formula & case & functional & remark & step in the planar-averaged electrostatic potential, upper vacuum minus lower [V] \\
\hline
single HfS$_2$ sheet placed on a single polar sheet of CuGaP$_2$Se$_6$ & √3×√3 overlayer rotated by 30° on a 1×1 polar layer strained to match it, the polar layer's out-of-plane polarization pointing away from HfS$_2$, which sits on the face lacking Cu & rev-vdW-DF2 & not checked against measurements & -0.418 \\
bilayer of one H-MoTe$_2$ layer on one polar CuBiP$_2$S$_6$ layer & √3×√3 on 1×1 cells, rotated by 30°, the polar layer strained to fit, the polar layer's dipole away from H-MoTe2, which lies on its side without the Cu & HSE06-D3(BJ) on r²SCAN+rVV10 geometries & not checked against measurements & -0.290 \\
monolayer HfSe2 on a polar monolayer of CuBiP2Se6 & √3×√3 on 1×1 cells, rotated by 30°, the polar layer strained to fit, the polar layer's dipole away from HfSe2, which lies on its side without the Cu & HSE06-D3(BJ) on r²SCAN+rVV10 geometries & not checked against measurements & -0.340 \\